We ran r2SCAN on rhombohedral HfZn3Ga3 (space group #166) ((0001)-plane biaxial strain: -1%) and found that its strain normal to the (0001) plane is 0.462 %.

When HgZn3S4 (space group P3m1) (-1% biaxial strain in the (0001) plane) is calculated with r2SCAN, the strain normal to the (0001) plane is 0.673 %.

We ran r2SCAN on trigonal Li2MgNi3H9 (space group #164) ((0001)-plane biaxial strain: +1.5%) and found that its strain normal to the (0001) plane is -1.153 %.

When rhombohedral Sc6WO12 (space group #148) ((0001)-plane biaxial strain: +2.4%) is calculated with HSE06, the strain normal to the (0001) plane is -1.621 %.